Simulation summary

| compound | space group | functional | Fröhlich coupling α of the more strongly coupled carrier, with r2SCAN's phonons |
|---|---|---|---|
| ZnO | - | r2SCAN's bands and phonons, by Fröhlich's formula | 2.0 |
| CaMgMo$_{6}$S$_{8}$ | P1, #1 | r2SCAN's bands and phonons, by Fröhlich's formula | 0.7 |